First-principles data

B5N2P2As [I-4m2], Si substituting for B (next to 2 N), 1 in 25
functional: HSE06
remark: doubtful: it includes the strain energy of another functional's geometry
substitution energy E_sub: 1.65 eV

L12 Ag3In, rhodium replacing silver (Rh_{Ag}), substitution level 1/24
functional: TM
remark: doubtful: it includes the strain energy of another functional's geometry
substitution energy E_sub: -0.16 eV

2H-MoS2 [P63/mmc], Li substituting for Mo, 1 in 8
functional: r2SCAN+rVV10
substitution energy E_sub: 4.61 eV

Pd5SnSe2, nickel replacing palladium (Ni_{Pd}) (10-fold site) in a sheet, substitution level 1/20
functional: r2SCAN+rVV10
substitution energy E_sub: 0.22 eV

rhombohedral Al4C3 [R-3m], As substituting for C (5-fold site), 1 in 27
functional: HSE06
substitution energy E_sub: 3.11 eV

A15 Nb3Ge [Pm-3n], Ag substituting for Nb, 1 in 24
functional: PET-MAD-S 1.6 (machine-learned potential)
substitution energy E_sub: 1.40 eV

CaCu3O4 [Cmmm], antimony replacing calcium (Sb_{Ca}), substitution level 1/4
functional: BEEF-vdW
remark: doubtful: it includes the strain energy of another functional's geometry
substitution energy E_sub: 4.19 eV

Cu6ZnO8 [Fm-3m], magnesium replacing zinc (Mg_{Zn}), substitution level 1/4
functional: N12
remark: doubtful: it includes the strain energy of another functional's geometry
substitution energy E_sub: -2.75 eV

A15 V3Pd, silver replacing vanadium (Ag_{V}), substitution level 1/24
functional: PBEsol
substitution energy E_sub: 0.92 eV

Ba3Sr2In4 [P-3m1], potassium replacing strontium (K_{Sr}), substitution level 1/8
functional: PBEsol
substitution energy E_sub: 0.97 eV

LaAuIn5 [P4/mmm], aluminum replacing indium (Al_{In}) (12-fold site), substitution level 1/20
functional: SevenNet-l3i5 (machine-learned potential)
substitution energy E_sub: 0.25 eV

Pt4Cu2Al9 [P-1], silver replacing copper (Ag_{Cu}), substitution level 1/4
functional: LDA
remark: doubtful: it includes the strain energy of another functional's geometry
substitution energy E_sub: 0.45 eV

RuNi4Si10 [C2/m], platinum replacing nickel (Pt_{Ni}) (site 2 of 2), substitution level 1/12
functional: HSE06
substitution energy E_sub: -0.40 eV

WFePd6 [P4/mmm], nickel replacing iron (Ni_{Fe}), substitution level 1/4
functional: MACE-MPA-0 (machine-learned potential)
substitution energy E_sub: 0.01 eV

ilmenite nickel titanium trioxide, cadmium replacing nickel (Cd_{Ni}), substitution level 1/8
functional: r2SCAN
remark: not the ground state
substitution energy E_sub: 0.14 eV

SrPtPd2As [C2/m], calcium replacing strontium (Ca_{Sr}), substitution level 1/6
functional: PBEsol
substitution energy E_sub: -0.01 eV